Calculated properties

Crystal, Functional, Remark, Calculated insulator gap [eV]
interface between a-Sr0.7Zr0.3O1.3 and 4H-SiC, dielectric-dependent PBE0, a learned potential made the glass, 5.08
amorphous Si0.7Y0.3O1.85 on 4H-SiC, dielectric-dependent PBE0, a learned potential made the glass, 7.81
interface between a-Al0.9Sn0.1O0.94N0.4 and GaN, dielectric-dependent PBE0, a learned potential made the glass, 4.39
interface between a-Si0.7Sc0.3O1.13N0.48 and GaN, dielectric-dependent PBE0, a learned potential made the glass, 6.16
interface between a-Al0.5Si0.5N1.17 and GaN, dielectric-dependent PBE0, a learned potential made the glass, 4.26
interface between a-TaYO4 and 4H-SiC, dielectric-dependent PBE0, a learned potential made the glass, 5.93
interface between a-La0.5Sr0.5O0.76N0.33 and 4H-SiC, dielectric-dependent PBE0, a learned potential made the glass, 2.31
interface between a-Hf2Ta2O9 and 4H-SiC, dielectric-dependent PBE0, a learned potential made the glass, 5.88